Calculated properties

Task: estimate the ωB97X-D3(BJ) result for gaseous BeCl (name: beryllium monochloride).
Answer: Hirshfeld charge on the Be atom 0.21 e, Hirshfeld charge on the Cl atom -0.21 e, Hirshfeld spin population on the Be atom 0.95 and Hirshfeld spin population on the Cl atom 0.05

Task: estimate the ωB97X-D3(BJ) result for gaseous Be(OH)2 (name: dihydroxoberyllium).
Answer: Hirshfeld charge on the Be atom 0.48 e and Hirshfeld charge on each hydroxo ligand -0.24 e

Task: estimate the ωB97X-D3(BJ) result for gaseous BeBr⁻ (singlet, anion of: beryllium monobromide).
Answer: Hirshfeld charge on the Be atom -0.54 e and Hirshfeld charge on the Br atom -0.46 e